gas-phase reaction TaHCl4 → TaCl3 + HCl; ωB97M-V//PBE0-D3(BJ) (remark: not checked against measurements; spin-contaminated; a ground state's spin is unsure); molar enthalpy of reaction, Δ_rH_m, at 298 K: 223.0 kJ mol⁻¹; Gibbs free energy of reaction at 298 K and 1 bar: 179 kJ mol⁻¹; Gibbs free energy of reaction at 500 K and 1 bar: 150 kJ mol⁻¹; Gibbs free energy of reaction at 700 K and 1 bar: 121 kJ mol⁻¹
monoclinic hafnia, diffusion of the N_O-V_O complex, path: the lowest for long-range travel along one line, charge -1; HSE (remark: a rival form or path lies close; not checked against measurements); lowest eigenvalue of the saddle-point elastic dipole tensor relative to the orientation-averaged ground state (positive for lattice expansion): -5.2 eV; second-largest eigenvalue of the migration dipole tensor P_sad − ⟨P_gs⟩, ground state averaged over its orientations, positive sign for dilation: -1.4 eV; largest principal value of the saddle-point elastic dipole tensor relative to the orientationally averaged ground-state dipole tensor (positive for lattice expansion): 3.6 eV
isolated neutral Ca–Tl diatomic system, lowest potential curve found, separated-atom asymptote set to zero; scalar-relativistic r²SCAN (remark: not checked against measurements; lacks spin-orbit coupling, which matters here); E_int at R = 1 Å: 181.9 eV; E_int at R = 1.1 Å: 121.5 eV; E_int at R = 1.2 Å: 82.60 eV; E_int at R = 1.3 Å: 56.88 eV; E_int at R = 1.4 Å: 39.52 eV; E_int at R = 1.5 Å: 27.52 eV
Si-Si scission by H₃PO₄(aq) (Si model cluster: Si(OH)₃-SiH₃), plus 3 explicit H2O, etchant conc. 1 M, proceeding associatively; ωB97M-V/C-PCM//B3LYP-D4 (remark: this method missed its lab check; in ωB97M-V/SMD it lies below a neighboring minimum, so is no barrier from that side; the vibrations don't confirm a saddle); G_rel of the 1st TS (forming Si–O bond, 25 °C, zero at separated reactants): 46.2 kJ mol⁻¹
bare Cu(111), P atom (bonded to 4 Cu of the surface) of reacted PCl3 (split into P (on Cu) and 3 × Cl (on Cu)), coverage 1.14 per nm²; PBEsol ΔSCF on r²SCAN+rVV10 geometries (remark: not checked against measurements; other products may be lower); shift in P 2p3/2 core ionisation energy (binding energy plus adsorbate-free surface work function) relative to phosphorus attached to 3 Cl in PCl₃ gas: -6.74 eV
bare Co(0001), reaction MoO2Cl2 → MoO2Cl* + Cl* at a full inhibitor layer of (dimethylamino)trimethylsilane (bound by SiMe3(NMe2) → SiC5H14N* + ½ H2; 2.0 per nm²), less one molecule per cell,, 1.47 nm² cell, gas at 10 Pa; transition-state theory on rev-vdW-DF2//r²SCAN+rVV10 (remark: not checked against measurements; an upper limit; with estimated vibrations); log10 of the reaction probability per surface collision at 400 °C: 0.0
single NbOCl₂ sheet adopting the NbOI₂ crystal structure, in a form that is antipolar, with alternate rows of cells reversed, on the polar form's lattice; GGA-PBEsol (remark: not checked against measurements); total energy minus that of the polar form: 1.30 meV per 8-atom cell
InGaZnO₄ in the amorphous phase, O atom (of a hydroxyl; neighbours Ga at 1.97 Å (which has 5 O), Ga at 2.09 Å (5 O), Zn at 2.35 Å (5 O); H at 0.971 Å; 0.97 Å from the defect) at interstitial H (charge -1; as a hydroxyl; nearest metals Ga at 2.5 Å, Ga at 2.5 Å, Ga at 2.8 Å, Ga at 2.9 Å and In at 3.0 Å); r²SCAN (remark: such values missed their lab check; a learned potential made the glass; metals trap two of the electrons, and in HSE06 such forms are almost never as stable as charge +1; includes a lasting rearrangement of the glass); C_Q(¹⁷O): -6.61 MHz; EFG asymmetry parameter η: 0.25